First-principles data

beta-stannous fluoride by GGA-PBEsol => formation energy from the elements -2.2 eV/atom; vs experimental value: SnF2 (monoclinic, C2/c): formation enthalpy = -649 kJ/mol
AlB₃As₄ (Imm2, orthorhombic) by PBE+D3(BJ) => formation energy from the elements 0.6 eV/atom
CaTaO3 (Pm-3m) by MACE-MPA-0 (machine-learned potential) => formation energy from the elements -2.9 eV/atom
ZnSnO3 (R32) by GGA-PBE => formation energy from the elements -1.5 eV/atom
Pb₃SeTe₂ (P3m1, trigonal) by PET-OMat-S (machine-learned potential) (remark: doubtful: it relaxed to a cell whose proportions differ from the given one's by over 8%) => formation energy from the elements -0.3 eV/atom
Ga₈Se₅S₃ (P3m1, trigonal) by DFT-LDA (remark: doubtful: it includes the strain energy of another functional's geometry) => formation energy from the elements -0.7 eV/atom
Ti₄ZnGaC₂ (P6̄m2, hexagonal) by GGA-PBEsol => formation energy from the elements -0.7 eV/atom
BiAsTe₂ (P3m1, trigonal) by PBE+D3(BJ) => formation energy from the elements -0.1 eV/atom